Calculated properties

DFT (PBEsol) predicts that the (010) surface of MgRh2Zn3 [P21/m] (4.0 Å film) has a calculated band gap of 0.00 eV.
DFT (r2SCAN) predicts that TiMoC [R3m] has a lattice constant a of 3.037 Å, a lattice constant c of 14.30 Å, a density of 6.797 g/cm³, a mean distance to the nearest neighbour of 2.103 Å and a shortest distance between two atoms of 2.102 Å.
DFT (PBEsol) gives Pd₂Ni [C2/m] a volume of 13.3 Å³ per atom.
DFT (PBEsol) predicts that YScCS [P63mc] has a bulk modulus of 122 GPa.
DFT (PBEsol) predicts that the (100) U₂Ir₂In surface [P4/mbm] (3.8 Å film) (remark: doubtful) has a largest spin moment on one atom of 1.637 μB.
DFT (PBEsol) gives Ta replacing Ca (Ta_Ca) (4-fold site) in Ca₅Pd₂ [P-1] (1 in 20) a density of states within about 0.4 eV of the Fermi level of 0.731 states/eV per atom.
optB88-vdW predicts that HfTaAu [P4/nmm] has a density of states within about 0.2 eV of the Fermi level of 0.808 states/eV per atom.
DFT (r2SCAN) gives the (010) surface of SrCuBiSe3 [P21/m] (4.1 Å film) a surface energy of 0.42 J/m².
vdW-DF2 predicts that CsMnInCl6 [P312] has a calculated band gap of 1.71 eV.
DFT (PBEsol) gives LaMn₃Ge₂ [P6₃/mmc] a volume of 16.6 Å³ per atom.
DFT (PBEsol) gives the (100) Ca₂CdSb₂ surface [Cmc2₁] (9.2 Å film) an electron affinity of 3.43 eV.
DFT (PBEsol) predicts that Bi₄P₄TeS₃ [Pm] has a density of 7.088 g/cm³, a mean distance to the nearest neighbour of 2.614 Å, a lattice constant a of 7.681 Å, a lattice constant b of 3.729 Å, a lattice constant c of 9.679 Å and a β of the conventional cell of 90.18 °.
DFT (r2SCAN) predicts that the neutral Co vacancy (V_Co) (site 2 of 3) in Co₇Pd [P-6m2] (24-atom cell, Co-rich) (remark: doubtful: this method may have relaxed the cell to another structure than the given one) has a formation energy of 1.39 eV.
SevenNet-l3i5 (machine-learned potential) predicts that CdSiSbAs [I212121] has a volume of 28.0 Å³ per atom.
optB88-vdW predicts that Fe₃PdPt₃Ni₂ [Cm] has a magnetic moment of 1.28 μB per atom.
DFT (PBEsol) gives a neutral Rh-on-Sn antisite defect (Rh_Sn) (site 1 of 3) in Ba₂RhIr₃Sn₄ [P-4m2] (30-atom cell) a density of states within about 0.4 eV of the Fermi level of 0.653 states/eV per atom.
rVV10 predicts that a two-dimensional (2D) nanosheet of Si₂Te₂I [P-1] (4 layers) has a calculated band gap of 1.09 eV.
DFT (r2SCAN) predicts that Se replacing N (Se_N) (next to 1 Ga and 3 In) in InGaN₂ [R3m] (1 in 14) has a lattice constant a of 3.418 Å, a lattice constant c of 16.95 Å, a mean distance from the doped site to its 4 nearest neighbours of 2.476 Å and a change in volume per atom of 5.744 %.
MACE-MPA-0 (machine-learned potential) predicts that a neutral Si-on-Ge antisite defect (Si_Ge) in Pt₅NiGeSi₂ [C2] (36-atom cell, from the pure elements) has a formation energy of -0.94 eV.
PET-OMAD-S+D3(BJ) (machine-learned potential) predicts that KNa₂Au₃P₂ [R-3m] has an elastic constant C44 of 18.61 GPa, a highest zone-centre vibration of the computed cell of 373.7 cm⁻¹, a Poisson's ratio (Hill average) of 0.322, a longitudinal speed of sound in a polycrystal of 3.040 km/s, a transverse speed of sound in a polycrystal of 1.559 km/s and an elastic Debye temperature of 187.9 K.
rev-vdW-DF2 gives Sr₂ZrAlO₆ [Fm-3m] a density of states within about 0.4 eV of the Fermi level of 0.471 states/eV per atom.
DFT (r2SCAN) predicts that Ta₃NbIr₅ [Imm2] has a density of 18.63 g/cm³, a mean distance to the nearest neighbour of 2.691 Å, a mean distance from Ta to its 12 nearest neighbours of 2.864 Å and a mean distance from Nb to its 12 nearest neighbours of 2.872 Å.
r²SCAN+SOC predicts that Ta₄V₂Si₅ [C2/c] has a density of states within about 0.4 eV of the Fermi level of 0.505 states/eV per atom.
mBJ gives SrCa₂V₂O₈ [C2/m] a hole mass (harmonic mean over directions) of 3.008 m_e.
hybrid DFT (HSE06) predicts that the (101) surface of Rb4SSe [P4/mmm] (9.0 Å film) has a surface energy of 0.15 J/m².
DFT (r2SCAN) predicts that Ga2GeSe [I-42d] has a volume of 23.8 Å³ per atom.
DFT (r2SCAN) predicts that N replacing O (N_O) in a sheet of tin monoxide (SnO) (25% N) has a work function of 5.05 eV.
PET-MAD-S 1.6 (machine-learned potential) gives HfTiNbPd [P4mm] a formation energy of -0.32 eV per atom.
BLYP predicts that the (11-20) SrAgBi surface [R-3m] (7.5 Å film) (remark: doubtful: it includes the strain energy of another functional's geometry) has a surface energy of 0.46 J/m².
DFT-LDA gives the (001) YNiAu surface [P2₁/c] (10.3 Å film) a density of states within about 0.2 eV of the Fermi level of 0.677 states/eV per atom.
WC gives HfZr2Ti2N5 [Immm] a density of states within about 0.2 eV of the Fermi level of 0.408 states/eV per atom.
DFT (PBEsol) predicts that the neutral Sn vacancy (V_Sn) in a sheet of Sn₂HfF₈ (33-atom cell, from the pure elements) has a formation energy of 2.68 eV.